DFT results

Task: estimate the CCSD(T)//ωB97X-D3(BJ) result for I atom elimination from GaI$_{2}$ upon gas-phase electron capture to leave the GaI⁻ anion (remark: not checked against measurements).
Answer: thermochemical threshold energy at 0 K 0.46 eV